Computed values

* NiThO₃ in Pnma, #62, neutral O vacancy (V_O), O-rich: r2SCAN+U defect formation enthalpy ΔHf 5.56 eV
* K3CuGeSi3 in Pmn21, neutral Cu vacancy, Cu-rich: r2SCAN defect formation enthalpy ΔHf 1.40 eV
* Mn₂Co₅Si₁₂ in I4/mmm, #139, neutral Mn vacancy (V_Mn), Mn-rich: r2SCAN defect formation enthalpy ΔHf 0.42 eV
* Ti2InN in P63/mmc, neutral N vacancy, N-rich: r2SCAN defect formation enthalpy ΔHf 4.78 eV
* La₃InO₆ in Cmc2₁, #36, neutral O vacancy (V_O), O-rich: r2SCAN defect formation enthalpy ΔHf 3.78 eV
* Mo2GaB2 in Cmmm, neutral Ga vacancy, Ga-rich: r2SCAN defect formation enthalpy ΔHf 1.14 eV
* Al₇C₃N₃ in P6₃mc, #186, neutral N vacancy (V_N), N-rich: r2SCAN defect formation enthalpy ΔHf 5.19 eV
* Cs₄ZnSe₃ in P-1, #2, neutral Zn vacancy (V_Zn), Zn-rich: r2SCAN+rVV10 defect formation enthalpy ΔHf 2.41 eV